First-principles data

r²SCAN0 gives V₄MgO₁₀ (P1̄, triclinic) (remark: doubtful) a computed maximum gap around the Fermi energy of 3.895 eV.

PBEsol gives a Ge atom occupying a Bi lattice site (Ge_Bi) (6-fold site) in pilsenite (Bi₄Te₃) (R3̄m, rhombohedral) (1/16 substitution) a substitution energy E_sub of 0.4 eV.

HSE06 predicts that the (001) surface of PdAg2 (Pnma) (9.1 Å film) has a near-Fermi-level density of states (DOS, window half-width ≈ 0.2 eV) of 0.230 states/eV per atom.

PBEsol gives NiPtFe (C2, monoclinic) a compression modulus of 231 GPa.